Calculated properties

formula; space group; functional; result
BiPO₄; No. 11; r2SCAN; electronic permittivity by r2SCAN 3.79
Rb₂ZnSnTe₄; No. 121; r2SCAN+rVV10; share of the equilibrium shape on {001} 0.0 %
geikielite (MgTiO₃); -; r2SCAN+rVV10; mean electron effective mass 5.20 m_e
CsPd₃Te₂; No. 164; r2SCAN+rVV10; net magnetic moment 0.00 μB/atom